[SCAN] VTi5C6 (C2/m): density of states N(E) averaged over approximately EF ± 0.4 eV = 0.240 states/eV per atom
[rSCAN] CuAu-I-type MnNi: density of states N(E) averaged over approximately EF ± 0.4 eV = 0.643 states/eV per atom, highest spin magnetic moment among all atomic sites = 3.717 Bohr magnetons
[r2SCAN+SOC] ZrIrAs (P-43m): density of states N(E) averaged over approximately EF ± 0.4 eV = 0.487 states/eV per atom
[DFT-HSE06] PtCoNi2Si8 (R-3m), external pressure of 6 GPa: density of states N(E) averaged over approximately EF ± 0.4 eV = 0.127 states/eV per atom